otherwise H-saturated Ge(110), reaction GeH2(g) → GeH2* (addition to dangling bonds; the Ge atom bridges the two sites) at two bonded surface atoms (bare Ge and bare Ge), cell cross-section 1.36 nm² parallel to the surface by r²SCAN+rVV10 => ZPE correction to the reaction energy, separated reactants → product 0.14 eV
reaction TiFCl(g) + e⁻ → TiF⁻(g) + Cl(g) by PBE0-D3(BJ)//ωB97X-D3(BJ) (remark: not checked against measurements) => thermochemical threshold at 0 K 4.08 eV
the aqueous cleavage of the Si-C bond of Si(OH)3-CH2OH (a cluster model of a low-k film, as made or after a plasma) by OH⁻, 3 further explicit waters, etchant at 1 mol/L, associative path by PBE0-D3(BJ)/SMD//B3LYP-D4 (remark: this method missed its lab check) => free energy of the pre-reaction complex with respect to the isolated reactants at 25 °C -11.3 kJ mol⁻¹, Gibbs free energy of the first transition state (Si-O bond formation) relative to the separated reactants at 25 °C 38.5 kJ mol⁻¹, Gibbs free energy of the intermediate (adduct) relative to the separated reactants at 25 °C 13.5 kJ mol⁻¹, free energy of the second transition state (Si–C bond breaking and hydrogen transfer) relative to the isolated reactants at 25 °C 108.8 kJ mol⁻¹, relative free energy of the product complex (PC) at 25 °C, with the sum of the isolated reactants set to zero -121.4 kJ mol⁻¹
pair of neutral Rb and In atoms in vacuum, spin treatment: unrestricted, state: lowest found by scalar-relativistic r²SCAN => expectation value of S² at a separation of 0.3 Å 2.02, expectation value of S² at a separation of 0.35 Å 2.02, expectation value of S² at a separation of 0.4 Å 2.00, expectation value of S² at a separation of 0.45 Å 6.01, expectation value of S² at a separation of 0.5 Å 6.01, expectation value of S² at a separation of 0.6 Å 6.01
missing O atom near the interface of amorphous Al2O3 with amorphous InGaZn4O7, 1.4 Å into the amorphous InGaZn4O7 from interface 2, total charge 0, reaction: the O vacancy + H2 → 2 H on its cations by RPBE (remark: one path at one site in one model; not checked against measurements) => ETS − E(site⁰) − E(H2, gas) 2.25 eV, relative energy of the final state (zero: separated neutral site and H2 gas molecule) 1.09 eV
H_O (one H on an O site) in amorphous In-Ga-Zn oxide with In:Ga:Zn = 3:2:1, 23 sites able to capture electrons sampled, EF − E_CBM = 0 by HISS (remark: a learned potential made the glass; not checked against measurements) => share of sites most stable in charge state +1 100 %
beta-Si3N4 in P6_3/m, Ga_Si, total magnetic moment 1 μB for q = 0 and 0 μB for q = -1 by HISS + one-dimensional multiphonon theory with HSE06 coupling (remark: from an extrapolated curve; near or past the s-wave limit, so it only shows fast capture; such values missed their lab check badly, and real capture can be far faster) => hole capture cross section by direct multiphonon emission at 300 K for the defect in charge state -1 2.1e-13 cm²
Pd6P in P2_1/c by rev-vdW-DF2 => nearest-neighbor Pd-Pd distance 2.749 angstrom, nearest P–Pd separation 2.268 angstrom
supported Ag_5 cluster on the θ-TaN(0001) surface with a complete NH layer in the next N positions, lowest-lying isomer found, unreacted with the support by PBEsol (remark: the same calculation in r2SCAN+rVV10 missed its lab check; a larger cell may hold a lower, longer shape; an idealized termination) => average adatom–adatom binding energy per atom of the cluster, isolated-adatom reference (positive = attractive) 1.21 eV, energy cost of splitting off one atom as an isolated adatom 1.68 eV, E_form per atom (vs. bulk metal) 1.37 eV, E_bind per atom, free-atom reference (positive = stable) 1.71 eV, reaction energy for dissociation into adsorbed fragments of 3 and 2 atoms 1.38 eV
gas-phase dissociative electron attachment e⁻ + SiH3(OiPr) → SiH3⁻ + OiPr by B2GP-PLYP-D3(BJ)//ωB97X-D3(BJ) (remark: not checked against measurements) => thermochemical threshold at 0 K 3.52 eV
polar orthorhombic Pca2₁ ZrO2 with Al on an Zr site paired with a vacant O site at the 180° domain wall on (010), Pbca-like wall with tetragonal mode reversed and polar layers in registry, q = +1, defect pair at (0, 0, 0) and (0.25, -0.25, 0.25) in the nonpolar parent cell, 3-fold coordinated O site, one pair per 54 Å² of wall, wall motion with O passing through the cation plane by PBEsol on r²SCAN+rVV10 geometries (remark: not checked against measurements) => domain-wall motion barrier without the defect, for the same wall area 0.650 eV
amorphous InGaZnO4 of low density (5.53 g/cm³), O atom (bonded to 1 In, 2 Ga and 1 Zn; 2.93 Å from the defect) at an O vacancy holding two H (charge 0; as two H on metals; the missing O was bonded to 1 In and 2 Ga; nearest metals Ga at 1.6 Å, In at 2.2 Å, Ga at 2.5 Å, Zn at 2.9 Å and Ga at 3.6 Å) by HSE06 on r²SCAN geometries (remark: such values missed their lab check; a learned potential made the glass) => ¹⁷O quadrupolar coupling constant C_Q 2.46 MHz
multilayer WS2 (layers: 5, stacking: AbA CaC AcA CaC AbA), site order: bottom to top, uppercase = anion by HSE06 on r²SCAN+rVV10 geometries (remark: not checked against measurements) => V_2 − V_1 (mean electrostatic potential at each layer's atoms, layers numbered from the bottom) 54.2 mV, V_3 − V_2 (mean electrostatic potential at each layer's atoms, layers numbered from the bottom) 0.0 mV, V_4 − V_3 (mean electrostatic potential at each layer's atoms, layers numbered from the bottom) 0.0 mV, V_5 − V_4 (mean electrostatic potential at each layer's atoms, layers numbered from the bottom) -54.2 mV
otherwise H-covered Si(110), gain peak (mostly the antisymmetric stretch of H bonded to two Si) in the infrared difference spectrum (after less before, reacting groups only, field normal to the surface, 20 cm-1 line width) of the step SiH3* → SiH* + H2(g) (at two bonded surface atoms (Ge-SiH3 and Ge-H)), 1.3 nm² cell by r²SCAN+rVV10 (remark: the product may have lower forms) => harm. freq. 1607 1/cm
the gas-phase ion-pair formation e⁻ + GaMe2(NMe2) → GaMe(NMe2)⁺ + CH3⁻ + e⁻ by B2GP-PLYP-D3(BJ)//ωB97X-D3(BJ) (remark: not checked against measurements) => thermochemical threshold at 0 K 9.32 eV
the reactant complex of the gas-phase ligand exchange Ru(C2H5)Cp(CO)2 + AlCl3 → RuCpCl(CO)2 + Al(C2H5)Cl2, singlet by PW6B95-D3(BJ)//ωB97X-D3(BJ) (remark: not checked against measurements) => enthalpy minus the summed enthalpies of the isolated reactants, all at 298 K -60.9 kJ mol⁻¹
intermediate of the gas-phase oxidative addition Rh(acac) + SiH2Cl2 → Rh(SiH2Cl)(acac)Cl, triplet, with both the old and the new bonds, off the path; acac: acetylacetonate by ωB97X-D3(BJ) => Si–Cl distance (bond broken in the reaction) 2.09 angstrom, MBO(Si–Cl) for the bond broken during the reaction 1.02, Rh–Si distance (bond formed in the reaction) 2.29 angstrom, bond order (Mayer) of the Rh–Si bond formed on going from reactants to products 0.73, Rh–Cl distance (bond formed in the reaction) 2.75 angstrom, bond order (Mayer) of the Rh–Cl bond formed on going from reactants to products 0.24
appearance of O⁺ from gaseous TaOF3 under electron impact (co-products: TaF3 + 2 e⁻) by PBE0-D3(BJ)//ωB97X-D3(BJ) (remark: not checked against measurements) => thermochemical threshold at 0 K 21.73 eV
EtCp adsorbed on Ir(111) by rev-vdW-DF2 (remark: this method missed its lab check) => energy of formation from CH4(g) and H2(g) 4.65 eV
non-crystalline In–Ga–Zn oxide with [In]:[Ga]:[Zn] = 1:3:6, O atom (neighbours Ga at 1.88 Å (which has 4 O), Zn at 1.93 Å (4 O), Zn at 1.95 Å (4 O), In at 2.63 Å (4 O); 3.05 Å from the defect) at an O vacancy (charge +1; the missing O was bonded to 1 In and 2 Zn; nearest metals In at 2.0 Å, Zn at 2.5 Å, Zn at 2.9 Å, Zn at 2.9 Å and Zn at 3.0 Å) by HSE06 on r²SCAN geometries (remark: not checked against measurements; a learned potential made the glass; it may ionize in a larger cell; this form is never the stable one in HSE06) => A_iso(¹⁷O) -67.4 MHz, ¹⁷O hyperfine principal value (smallest in magnitude) -60.2 MHz, intermediate-magnitude principal value of the ¹⁷O hyperfine tensor -60.3 MHz, largest-magnitude principal value of the ¹⁷O hyperfine tensor -81.8 MHz
Si0.5Ge0.5(100)-2×1 capped with one H per dimer atom, etch step (*Ge)2(*SiH)GeH + HCl(g) → (*Ge)2GeHCl + *SiH2 (HCl breaking the Ge-Si dimer bond), simulation cell with a 1.22 nm² cross-section parallel to the surface by transition-state theory on r²SCAN+rVV10 (remark: this method missed its lab check on barriers; one random arrangement of the alloy) => log10 of the rate in s⁻¹ at which a free site reacts over the barrier with the gas at 1 Torr, 25 °C -15.8, log10 of the rate in s⁻¹ at which a free site reacts over the barrier with the gas at 1 Torr, 250 °C -7.7, log10 of the rate in s⁻¹ at which a free site reacts over the barrier with the gas at 1 Torr, 600 °C -3.2, log10(k/s⁻¹) from the adsorbed state at 25 °C -9.8
amorphous-phase Al3O3N, reaction Al-N + H2O → Al-OH + H-N of one molecule with one Al-N bond, one 1.87 Å bond chosen for a low-energy saddle point, first shell 3 O + 1 N around the attacked Al and 4 Al around the leaving N, whose remaining bonds make angles of 87°, 116° and 129° with that bond by r²SCAN on r²SCAN+rVV10 geometries (remark: barely checked against measurements; a learned potential made the glass; other bonds change too; probably about 0.2 eV too low, to judge by coupled cluster on molecules; the search is unsure in glasses with a metal; includes the molecule's move from another atom, where it may react more easily; the attacked bond doesn't fully break) => activation barrier ΔE‡ referenced to the molecule's most stable precursor state at the bond 0.47 eV
regular Si-O bond near the interface of orthorhombic Hf0.5Zr0.5O2(100) on amorphous SiO2, 0.6 Å into the amorphous SiO2 from interface 1, total charge 0, reaction: among the atoms of Si-O + HF, a step that breaks Hf-O, Hf-O, Si-O, Si-F and O-H and forms Hf-O, Hf-O, Si-F, Si-O and O-H by HISS (remark: one path at one site in one model; may include a change elsewhere in the stack; not checked against measurements) => reaction energy ΔEr (EFS − EIS) 2.08 eV
gas-phase ion-pair formation e⁻ + SiH(OMe)2 → SiH(OMe)⁻ + OCH3⁺ (rearranged) + e⁻ by B2GP-PLYP-D3(BJ)//ωB97X-D3(BJ) (remark: not checked against measurements) => thermochemical threshold at 0 K 10.25 eV